CCSD(T)//ωB97X-D3(BJ) run on gas-phase dissociation Mo(CO)2(CNMe) → Mo(CO)2 + CNMe, CNMe: methyl isocyanide (remark: not checked against measurements; some of this molecule's thresholds have a large triples correction; a ground state's spin is unsure) finished: D_0 = 2.55 eV
LAK on r²SCAN geometries run on a-Ga-Zn-O (cation ratio Ga:Zn = 1:1), O atom (bonded to 1 Ga and 3 Zn; 2.82 Å from the defect) at an O vacancy holding one H (charge -1; as H on metal; the missing O was bonded to 2 Ga and 2 Zn; nearest metals Ga at 1.5 Å, Ga at 1.6 Å, Zn at 1.9 Å, Zn at 2.4 Å and Zn at 2.9 Å) (remark: such values missed their lab check; a learned potential made the glass; metals trap two of the electrons, and in HSE06 such forms are almost never as stable as charge +1) finished: ¹⁷O C_Q = -2.82 MHz
transition-state theory on ωB97M-V//PBE0-D3(BJ) run on gas-phase reaction In(NMe2)3 + H2O → In(NMe2)2(OH) + HNMe2 (remark: not checked against measurements; the saddle lies below the separated products; the reactants first form a complex; the barrier from the reactants' complex may be much higher) finished: log10(k′/s⁻¹), with k′ the pseudo-first-order rate constant at 100 Pa co-reactant and 200 °C = 6.8, log10(k′/s⁻¹), with k′ the pseudo-first-order rate constant at 100 Pa co-reactant and 300 °C = 6.1, log10(k′/s⁻¹), with k′ the pseudo-first-order rate constant at 100 Pa co-reactant and 400 °C = 5.5
PBEsol ΔSCF on r²SCAN geometries run on diamond-cubic Ge in Fd-3m, interstitial F next to interstitial O, at the measured lattice, charge +1, atom: O with 2 Ge at 1.78 to 1.83 Å, part of the defect (remark: such values missed their lab check; one k-point can split like atoms by about 0.3 eV) finished: ΔEB(O 1s) relative to O_i (q = 0) = 0.54 eV
LDA run on rutile TiO2 with 2 Y_Ti and 1 V_O per 8-f.u. cell, lowest arrangement found, (110) film clamped to the lattice of MoO2, space group C2, the ideal rutile cell's axes a ≤ b, single domain at 0 K and fixed strain (remark: the same calculation in r2SCAN+rVV10 missed its lab check; the rutile cell is partly reconstructed; functionals give different space groups; for one orientation of the dopants; undoped rutile TiO2 comes out much too soft) finished: effective dielectric constant perpendicular to the film plane over a ±1 MV/cm field range = 10.1, electric-field-induced polarisation at 1 MV/cm along the stiffer of the two film-normal directions = 0.81 μC/cm², energy stored per unit volume at a through-thickness field of 1 MV/cm of the stiffer polarity = 0.40 J/cm³
optB88-vdW//rev-vdW-DF2 run on CH3CH(CH3)OH* → CH3C(CH3)OH* + H* on Cu(111) (remark: the same calculation in rev-vdW-DF2 missed its lab check; the saddle is mainly another motion than the bond's breaking) finished: intrinsic activation energy of the surface step, from the adsorbed reactant = 1.39 eV, TS energy vs. gas-phase reactant = 0.77 eV
r²SCAN ΔSCF run on C-type Sc2O3, interstitial H atom neighboring a Sc monovacancy, charge -2, on the Sc site with 6 O at 2.08 to 2.16 Å, atom: O with 1 H at 0.99 Å and 3 Sc at 2.17 to 2.23 Å, 1.0 Å from the defect (remark: such values missed their lab check) finished: binding-energy shift of the O 1s photoemission peak from its position in the defect-free material = 1.12 eV, initial-state O 1s binding-energy shift with respect to the pristine crystal = 0.37 eV, final-state contribution to the O 1s core-level shift relative to the perfect crystal = 0.75 eV
CCSD(T)//ωB97X-D3(BJ) run on vapor-phase elimination of atomic H from CoHCl to give CoCl (remark: not checked against measurements; spin-contaminated) finished: D_0 = 2.86 eV
transition-state theory on rev-vdW-DF2//r²SCAN+rVV10 run on bare Ru(0001) surface, reaction HfCp(OMe)3 → C8H13HfO3* + H* (by C-H scission; HfCp(OMe)3 = (cyclopentadienyl)trimethoxohafnium) at a full inhibitor layer of bis(dimethylamino)dimethylsilane (bound by SiMe2(NMe2)2 → SiC6H17N2* + ½ H2; 1.9 per nm²), less one molecule per cell,, 1.57 nm² cell, gas at 10 Pa (remark: not checked against measurements; assumes that the H is carried off; with estimated vibrations) finished: log10(net TOF / s⁻¹) at 150 °C, without competing reactions = 1.9, log10(net TOF / s⁻¹) at 250 °C, without competing reactions = 0.4, log10(net TOF / s⁻¹) at 350 °C, without competing reactions = -0.6
LAK + Boltzmann transport with a constant mean free path run on cubic Laves phase LuAl2 in Fd-3m, cubic, r2SCAN structure (remark: the same calculation in r2SCAN missed its lab check) finished: Hall carrier concentration nH at 295 K (from the magnitude of the mean RH) = 2.02 ×10²² cm⁻³, carrier Hall mobility normalised to a mean free path of 1 nm at 295 K = 2.21 cm2/V·s
scalar-relativistic r²SCAN run on free pair of neutral hydrogen and gold atoms, lowest electronic state found, spin-unrestricted finished: twice the total spin projection (2S_z) at 0.07 Å = 0.00, twice the total spin projection (2S_z) at 0.1 Å = 0.00, twice the total spin projection (2S_z) at 0.125 Å = 0.00, twice the total spin projection (2S_z) at 0.15 Å = 0.00, twice the total spin projection (2S_z) at 0.2 Å = 0.00, twice the total spin projection (2S_z) at 0.25 Å = 0.00
LAK on r²SCAN geometries run on amorphous oxide with a metal composition of In:Ga:Zn = 1:3:6, Zn atom (bonded to 4 O; 3.60 Å from the defect) at interstitial H (charge -1; as H on metal; nearest metals Zn at 1.6 Å, Ga at 2.4 Å, Zn at 2.8 Å, Zn at 2.9 Å and Zn at 3.0 Å) (remark: such values missed their lab check; a learned potential made the glass; usually not the lowest form at this charge) finished: zinc-67 quadrupolar coupling C_Q = 21.3 MHz
ωB97M-V/C-PCM//B3LYP-D4 run on aqueous cleavage of the Si-O bond of Si(OH)3-OAs(OH)2 (a cluster model of arsenic-doped oxide) by HF with H3O⁺, 3 further explicit waters, etchant at 1 mol/L, its parts already together, an alternative to the lowest path found, associative path (remark: this method missed its lab check) finished: overall free-energy barrier ΔG‡ (25 °C, largest climb from the reactants or any earlier minimum) = 53.9 kJ mol⁻¹
LAK on r²SCAN geometries run on a-In-Zn-O (cation ratio In:Zn = 1:1), O atom (bonded to 2 In and 1 Zn; 3.03 Å from the defect) at interstitial H (charge -1; as H on metal; nearest metals In at 1.8 Å, Zn at 2.3 Å, Zn at 2.6 Å, Zn at 2.7 Å and In at 3.2 Å) (remark: such values missed their lab check; a learned potential made the glass; usually not the lowest form at this charge) finished: ¹⁷O C_Q = 4.23 MHz
r²SCAN+rVV10 run on atomic F adsorbed on amorphous SiO2 with 2.1 OSiMe3 and 2.1 OH per nm², coverage 0.69 per nm² (remark: not checked against measurements; one small patch, and a learned potential made the glass; the surface is metastable, as it has a lower form; at best metastable, as a reacted form is lower in r2SCAN+rVV10; a bond of the surface opens) finished: adsorption energy (negative if bound) = -1.78 eV, ΔE_ads relative to ½ F2(g) = -0.92 eV
CCSD(T)//PBE0-D3(BJ) run on gas-phase reaction ZrI3 → ZrI2 + I (remark: not checked against measurements; a ground state's spin is unsure) finished: enthalpy of reaction at 298 K = 363.6 kJ mol⁻¹
r²SCAN run on Pd on Ti's site in amorphous TiN, mean over sites (remark: not checked against measurements; a learned potential made the glass; sites were chosen for an easy hop of the host's atom) finished: binding energy to a neighboring Ti vacancy (positive = attractive) = -0.39 eV
scalar-relativistic CCSD(T) run on free pair of neutral arsenic and lutetium atoms, lowest electronic state found, relative to the separate atoms (remark: not checked against measurements) finished: pair interaction energy at an interatomic distance of 0.6 Å = 1481.6 eV, pair interaction energy at an interatomic distance of 0.7 Å = 811.6 eV, pair interaction energy at an interatomic distance of 0.8 Å = 472.2 eV, pair interaction energy at an interatomic distance of 0.9 Å = 289.2 eV, pair interaction energy at an interatomic distance of 1 Å = 182.1 eV, pair interaction energy at an interatomic distance of 1.1 Å = 115.8 eV
HSE run on As dangling bond with mixed Al/Ga/In back bonds (one of each) near the As-terminated In0.5Ga0.5As(001)/Al2O3 interface, 1.1 Å into the In0.5Ga0.5As from interface 1, the upper As-terminated (001) face of In0.5Ga0.5As against Al2O3, total charge 0, reaction: among the atoms of As• + H2O, a step that breaks O-H and forms As-H (remark: one path at one site in one model; a more direct path may be much lower; may include a change elsewhere in the stack; not checked against measurements) finished: transition-state energy relative to the isolated neutral dangling bond and gas-phase H2O = 0.14 eV
PBEsol ΔSCF on r²SCAN+rVV10 geometries run on bare MgO(100) surface, Si atom (in H9NSi3; bonded to 4 H and N, and to O of the surface) of reacted trisilylamine (rearranged), coverage 0.71 per nm² (remark: its lab check passed, but had no case like this; other products may be lower) finished: Si 2p3/2 core-level binding energy (CLBE, from the surface's pre-adsorption vacuum level, aligned to one measured peak) = 104.46 eV
harmonic transition-state theory on optB88-vdW//rev-vdW-DF2 run on reaction Ti(N(CH3)2)2Cp(NH)* → Ti(N(CH3)2)2(Cp)* + NH* on N/Ti-terminated TiN(100) (remark: the same calculation in rev-vdW-DF2 missed its lab check on barriers; only an estimate, as no saddle converged) finished: lg(k_fwd/s⁻¹) at 200 °C = -6.6, lg(k_fwd/s⁻¹) at 300 °C = -3.3, lg(k_fwd/s⁻¹) at 400 °C = -1.0, log10 of the site-normalized backward rate constant in s⁻¹ at unit coverages, 300 °C = 3.3
ωB97M-V//ωB97X-D3(BJ) run on the gas-phase dissociation Cu(OH)⁻ → Cu⁻ + OH (remark: not checked against measurements) finished: E_diss at 0 K = 2.95 eV
transition-state theory on HSE06-D3(BJ)//r²SCAN+rVV10 with a ωB97M-V cluster correction run on Si(100)-(2×1), with one F on each dimer atom, etch step (*Si)2(*SiF)SnF + HF(g) → (*Si)2SnF2 + *SiHF (HF breaking the Sn-Si dimer bond; Sn in place of the reacting Si atom), 1.18 nm² cell (remark: r2SCAN+rVV10 missed its lab check on barriers) finished: log10(r/s⁻¹) for barrier crossing per vacant site from the gas at 1 Torr and 25 °C = -13.7, log10(r/s⁻¹) for barrier crossing per vacant site from the gas at 1 Torr and 250 °C = -6.6, log10(r/s⁻¹) for barrier crossing per vacant site from the gas at 1 Torr and 600 °C = -2.8, log10(k/s⁻¹) for barrier crossing from the adsorbed state at 25 °C = -8.3, log10(k/s⁻¹) for barrier crossing from the adsorbed state at 250 °C = 0.6, log10(k/s⁻¹) for barrier crossing from the adsorbed state at 600 °C = 5.3
GGA-PBEsol run on zinc-blende AlAs in F-43m, cubic, interstitial Ni atom, neutral finished: distance between Ni and its 3 nearest As neighbours = 2.39 Å, distance between Ni and its 3 nearest Al neighbours = 2.48 Å, separation between nickel and its 4th closest neighboring arsenic atom = 3.19 Å
PBEsol ΔSCF on r²SCAN+rVV10 geometries run on p(2×1)-O/Mo(110) (0.5 ML, threefold hollow), surface O atom (bonded to 3 Mo, and to Mo of the adsorbate; 0.1 Å above the adsorbate-free surface's top heavy atom) beside intact adsorbed MoO2Cl2, coverage 0.89 per nm² (remark: its lab check passed, but had no case like this; partly dissociated, with a bond stretched by over 18%) finished: binding energy Eb of the oxygen 1s level with respect to the Fermi energy after calibration to one experimental line = 531.10 eV
r²SCAN+rVV10 run on freestanding polar orthorhombic (Pmn2_1) HfO2 (011) slab with 5 cation layers, indexed on a 3.4 × 5.1 × 3.8 Å cell, with 4 H2O taken up on each face per 43 Å² cell, faces named by its polarization as cut (remark: not checked against measurements; the film left that phase as it relaxed, and what it became depends on the search) finished: surface excess energy per unit area relative to the parent crystal and gaseous H2O at 0 K, averaged over both sides = -0.652 J/m^2, relative energy (references: bulk monoclinic P21/c and free H2O, 0 K) = -66.8 meV per cation
r²SCAN run on La interstitial in a-AlN, charge +1, mean over cells' lowest sites (remark: this method missed its lab check; a learned potential made the glass) finished: distance between La and the closest atom = 2.34 Å
B2GP-PLYP-D3(BJ)//ωB97X-D3(BJ) run on dissociative electron attachment to gas-phase Al(OAc) giving Al⁻ + OAc (remark: not checked against measurements) finished: thermochemical reaction threshold ΔE(0 K) = 5.00 eV
optB88-vdW//rev-vdW-DF2 run on reaction AlH3(N(CH3)3)* → AlH3* + N(CH3)3* on Al/Ni-terminated NiAl(110) precovered with 3.7 (Cp) per nm², 1.64 nm² cell (remark: the same calculation in rev-vdW-DF2 missed its lab check on clean surfaces' barriers; only an estimate, as no saddle converged; the clean surface's cell may differ in width; the clean surface's value is doubtful) finished: ETS(covered) − ETS(clean), both relative to the gas phase = 0.61 eV
r²SCAN ΔSCF on r²SCAN+rVV10 geometries run on GaN(0001) with 75% OH and 25% H2O on the top-layer Ga sites (remark: its lab check passed, but had no case like this; the slab has an unscreened polarization field; the surface is metastable, as it has a lower form) finished: N 1s binding energy (interior line, about 6 Å deep, referenced to the vacuum level, calibrated to one measured line) = 402.21 eV
one-shot HSE06 on r²SCAN+rVV10 orbitals and geometries run on m-HfO2 (-111) slab in vacuum (P21/c, 6 cation layers), bare, doped with 2 Sm for Hf and 1 O vacancy per 44 Å² cell, dopants in the second cation layer (remark: the same calculation in r2SCAN+rVV10 missed its lab check) finished: segregation energy from the film's middle (negative if favorable) = -0.371 eV per Sm
DD-r²SCAN run on zinc-blende BAs, antisite As on the B sublattice, in its lowest form at each charge (remark: not checked against measurements) finished: relaxation volume of the defect with charge +1, electron chemical potential at the VBM = 17.9 Å^3, relaxation volume in charge state +1 with the Fermi level at the conduction band minimum = 16.8 Å^3, strain derivative of the defect formation energy, dE_f/dε, for biaxial tension in the (001) plane, q = +1, EF at the VBM = -249 meV/%, formation energy strain slope, uniaxial tension ∥ [110], q = +1, EF − E_VBM = 0 = -122 meV/%